Computed values

According to r2SCAN ΔSCF on r2SCAN+rVV10 geometries, a C atom (bonded to 3 H and Si; one of 3 alike) of intact adsorbed SiMe3(NMe2) on HfO$_{2}$(001) (monoclinic, fluorinated, bridging F: 7.6 nm⁻²) (0.95 nm⁻² coverage) (remark: not checked against measurements; one of several forms of this termination; the surface is metastable, as it has a lower form) has a C 1s binding energy shift vs. C bound to 3 H and Si in gas-phase DMATMS of -0.04 eV, an initial-state C 1s CLS (ref.: C bonded to 3 H and Si in gas-phase DMATMS) of 0.95 eV and a final-state component of the C 1s CLS vs C bonded to 3 H and Si in Me3SiNMe2(g) of -0.99 eV.
At the HSE06 ΔSCF on r2SCAN+rVV10 geometries level, a C atom (in C2H5O2; bonded to 3 H and C) of reacted acetic acid (turned into C2H5O2 (with H from the slab, on Si)) on α-cristobalite SiO$_{2}$(101) with 4.9 Si-H sites per nm² (0.61 nm⁻² coverage) (remark: not checked against measurements; other products may be lower) shows a chemical shift ΔE$_{b}$ of the carbon 1s binding energy relative to carbon bonded to 3 hydrogen atoms and to carbon in AcOH vapour of -1.10 eV.
According to HSE06 ΔSCF, a C atom (bonded to 1 C at 1.56 Å and 3 Si at 1.92 to 1.95 Å; 1.7 Å from the defect's centre; 2.4 Å into the 4H-SiC from the interface) at a Si vacancy (charge +1; spin moment 1 μB; 3.8 Å into the 4H-SiC from the interface) in a stack of SiO$_{2}$ on (11-20) 4H-SiC (remark: atoms' shifts narrowly missed their lab check; one small model of the interface; the mean of any spin-split line; atoms move off their sites) has a C 1s CLS vs. the same atom with the defect absent of 1.08 eV.
At the HSE06 ΔSCF on r2SCAN+rVV10 geometries level, a C atom (bonded to 3 H and Si; one of 3 alike) of intact adsorbed SiMe3Cl on adsorbate-free 4H-SiC(11-20) surface (0.93 nm⁻² coverage) (remark: not checked against measurements; at best metastable, as a reacted form is lower) shows a C 1s XPS chemical shift vs. C bonded to 3 H and one Si in gas-phase TMCS of 0.04 eV.